Compound; Space group; Theory; abs(CQ) for Ni [MHz]; Highest NQR transition frequency for Ni [MHz]; Vzz at the In nucleus [×10²¹ V/m²]; (Vxx − Vyy)/Vzz at the In site; abs(CQ) for In [MHz]; Highest NQR transition frequency for In [MHz]
Ca1 In2 Ni4; I4/mcm, #140; r2SCAN meta-GGA; 5.75; 3.02; 12.5; 0.24; 233; 38.7